DFT results

With HSE06 on r2SCAN geometries, we obtain for an O atom (bonded to 2 Ga and 1 Zn; 3.78 Å from the defect) at interstitial H (charge -1; as a hydroxyl; nearest metals Zn at 2.3 Å, In at 2.4 Å, Zn at 2.4 Å, Zn at 2.5 Å and Zn at 2.8 Å) in InGaZnO4 in the amorphous phase (remark: such values missed their lab check; a learned potential made the glass; it may ionize in a larger cell; metals trap two of the electrons, and in HSE06 such forms are almost never as stable as charge +1; includes a lasting rearrangement of the glass) a ¹⁷O NMR quadrupolar coupling parameter C_Q of 4.32 MHz.